DFT results

the gas-phase dissociation MoCl2Br2⁺ → MoClBr2 + Cl⁺
functional: ωB97M-V//ωB97X-D3(BJ)
remark: not checked against measurements
dissociation energy at 0 K: 7.53 eV

gas-phase dissociation InCl(OEt)⁺ → In(OEt) + Cl⁺
functional: ωB97M-V//ωB97X-D3(BJ)
remark: not checked against measurements; the ion is at best metastable
dissociation energy at 0 K: 7.50 eV

gas-phase dissociation SiMe(OH)⁺ → Si(OH)⁺ + CH3
functional: ωB97M-V//ωB97X-D3(BJ)
remark: not checked against measurements
dissociation energy at 0 K: 1.48 eV

MoS2⁻(g) → MoS(g) + S⁻(g)
functional: ωB97M-V//ωB97X-D3(BJ)
remark: not checked against measurements
dissociation energy at 0 K: 5.03 eV

SiBr2I⁺ + Br dissociation pathway of isolated SiBr3I⁺
functional: ωB97M-V//ωB97X-D3(BJ)
remark: not checked against measurements
dissociation energy at 0 K: 1.44 eV

the gas-phase dissociation RuCpCl(CO)2⁺ → RuCp(CO)2⁺ + Cl
functional: ωB97M-V//ωB97X-D3(BJ)
remark: not checked against measurements
dissociation energy at 0 K: 2.22 eV

the gas-phase dissociation ZrCl3(OtBu)⁻ → ZrCl2(OtBu)⁻ + Cl
functional: ωB97M-V//ωB97X-D3(BJ)
remark: not checked against measurements
dissociation energy at 0 K: 5.08 eV

the gas-phase dissociation Zn(O2CH)⁻ (rearranged) → Zn + O2CH⁻
functional: ωB97M-V//ωB97X-D3(BJ)
remark: not checked against measurements
dissociation energy at 0 K: 0.63 eV

SCl3⁻(g) → SCl2(g) + Cl⁻(g)
functional: ωB97M-V//ωB97X-D3(BJ)
remark: not checked against measurements
dissociation energy at 0 K: 1.00 eV

gas-phase dissociation RhCp(PF3)⁺ → Rh(PF3)⁺ + Cp
functional: ωB97M-V//ωB97X-D3(BJ)
remark: not checked against measurements
dissociation energy at 0 K: 3.75 eV

bond cleavage in gaseous ZnH(CF3)⁻ yielding Zn(CF3)⁻ and a neutral H atom
functional: ωB97M-V//ωB97X-D3(BJ)
remark: not checked against measurements
dissociation energy at 0 K: 1.88 eV

gas-phase dissociation PtHMe3⁺ → PtMe3 + H⁺
functional: ωB97M-V//ωB97X-D3(BJ)
remark: not checked against measurements
dissociation energy at 0 K: 8.00 eV

dissociation of gaseous Re(O)H⁺ into ReH and O⁺
functional: ωB97M-V//ωB97X-D3(BJ)
remark: not checked against measurements; includes a large, rough spin-orbit shift; a ground state's spin is unsure
dissociation energy at 0 K: 11.39 eV

BCl2I⁻(g) → BCl2(g) + I⁻(g)
functional: ωB97M-V//ωB97X-D3(BJ)
remark: not checked against measurements
dissociation energy at 0 K: 1.22 eV

dissociation of gaseous SF5Cl⁺ into SF5 and Cl⁺
functional: ωB97M-V//ωB97X-D3(BJ)
remark: not checked against measurements
dissociation energy at 0 K: 3.65 eV

gas-phase reaction BCl2(OH)⁻ → BCl2⁻ + OH
functional: ωB97M-V//ωB97X-D3(BJ)
remark: not checked against measurements; the ion is at best metastable
dissociation energy at 0 K: 4.59 eV